Simulation summary

Within DFT (PBEsol), H interstitial in a stack of amorphous HfO2 between two TiN(001) electrodes (3.2 Å deep in the electrode from interface 1, areal density 8.6×10¹³ cm⁻²) (remark: one site in one model) is found to have a Bader charge of the H atom of -0.34 e.